First-principles data

tetragonal AlCo4Mn3 (I4/mmm)
functional: vdW-DF2
DOS near E_F (about ±0.4 eV): 0.687 states/eV per atom
electron spin polarization in an energy window around E_F: 74.56 %
largest atomic spin magnetic moment: 2.847 μB

SrTiF6 (Fm-3m), (001) surface, 12.8 Å film
functional: hybrid DFT (HSE06)
E_vac − E_VBM: 10.52 eV

tetragonal ordered TlBr0.8I0.2 (I4/mmm), (110)-oriented surface, 10.0 Å thick film
functional: DFT-PBEsol
calculated E_g^dir: 2.020 eV

monoclinic ordered Cd0.125Zn0.875S (Pm), P-for-S substitution (site 6 of 8), substitution level 1/16
functional: DFT (LDA)
remark: doubtful
total spin moment m_s of the cell: 0.333 μB
largest atomic spin magnetic moment: 0.169 μB